GGA-PBEsol predicts that GaB3SbAs3 (space group R3m) has a ΔHf of 0.2 eV atom⁻¹.
DFT-LDA predicts that rhombohedral SrMgO₂ (space group R3̄m) has a ΔHf of -2.9 eV atom⁻¹.
PW91 gives rhombohedral Hg₂BiCl (space group R3m) (remark: doubtful: it includes the strain energy of another functional's geometry) a ΔHf of -0.1 eV atom⁻¹.
AM05 predicts that orthorhombic Sn₂InNbO₆ (space group Amm2) (remark: doubtful: it includes the strain energy of another functional's geometry) has a ΔHf of -1.8 eV atom⁻¹.